Simulation summary

- the reaction SiH2OC(CH3)(CHC(CH3)(O))* → acac* + SiH2* on Rh(211), acac: acetylacetonate: rev-vdW-DF2 (remark: not checked against measurements) reaction energy at infinite separation of the adsorbed species 0.04 eV
- adsorbed H2S on the NH-terminated TiN(111) surface, with NH groups occupying all of the next N positions, intact molecule, surface coverage 1.08 nm^-2: rev-vdW-DF2 (remark: not checked against measurements; an idealized termination) adsorption energy E_ads (negative = exothermic) -0.22 eV
- gaseous BeBr2, name: beryllium dibromide: ωB97M-V without VV10//ωB97X-D3(BJ) molecular dipole moment 0.00 D
- gaseous YMe2(OH), name: hydroxodimethylyttrium: r2SCAN-D4//ωB97X-D3(BJ) (remark: not checked against measurements) IE_v 7.82 eV, adiabatic ionization energy 7.44 eV, electron affinity at the fixed neutral geometry 0.53 eV, adiabatic electron affinity 0.74 eV, negative-ion vertical detachment energy 0.77 eV